Computed values

tetragonal Sr2NiPt4Si3 in P-4m2 was studied in r2SCAN, where its d(log moment)/d(log volume) equals 2.74 and its B equals 130 GPa.